Simulation summary

Within PBE, a neutral Cu vacancy (8-fold site) in BaCu3Ga4 (space group P4/mmm) (32-atom cell, from the pure elements) is found to have a ΔEf of 0.74 eV. Within PBE, a neutral indium-site vacancy (V_{In}) (next to 4 P) in As1 In3 P2 (space group P3m1, #156) (relative to the pure elements, supercell of 24 atoms) (remark: doubtful: it includes the strain energy of another functional's geometry) is found to have a ΔEf of 3.44 eV. A neutral La vacancy in LaSc3N4 (space group Cmmm) (32-atom cell, from the pure elements) was studied in PBE, where its ΔEf equals 6.19 eV. A neutral palladium-on-selenium antisite defect (Pd_{Se}) in Pd1 Se2 (space group Pbca, #61) (supercell of 24 atoms, under selenium-rich conditions) was studied in r2SCAN+rVV10, where its ΔEf equals 1.75 eV. Within PBE+D3(BJ), a neutral selenium-on-sulfur antisite defect (Se_{S}) (site 3 of 3) in Mo1 S3 Se1 W1 (space group P3m1, #156) (relative to the pure elements, supercell of 24 atoms) is found to have a ΔEf of 0.56 eV. A neutral silver-on-lithium antisite defect (Ag_{Li}) (next to 8 Li) in Ag1 Li3 (space group Fm-3m, #225) (supercell of 32 atoms, under lithium-rich conditions) was studied in WC (remark: doubtful: it includes the strain energy of another functional's geometry), where its ΔEf equals 0.32 eV. Within LAK, a neutral silicon-site vacancy (V_{Si}) in S1 Si1 Zr1 (space group P4/nmm, #129) (biaxially strained by -2.4% in the (001) plane, supercell of 24 atoms, pure-element chemical potentials) (remark: doubtful: it includes the strain energy of another functional's geometry) is found to have a ΔEf of 1.74 eV. A neutral Sb-on-S antisite (next to 2 Bi and 1 Sb) in a sheet of BiSb3S3Te3 (20-atom cell, from the pure elements) was studied in PBE, where its ΔEf equals 1.14 eV.